Crystal	Symmetry	Functional	Mean electron effective mass [m_e]
Br6Cs2MgSr	Fm-3m	AM05+U	0.31
Ga4S4SeTe	Imm2	LDA	0.38
HfK2O6Te	Fm-3m	LDA	0.43
BaLi4P2	R-3m	r2SCAN	0.46
Ag2LuGaSe2Te2	C2	MS-PBEl	0.20
Ag4S4Ti	I-42m	r2SCAN	1.23
Bi2Cu2O2SSe	P4mm	LDA	0.17
CdHgSe4Zn2	I-4	r2SCAN+SOC	0.08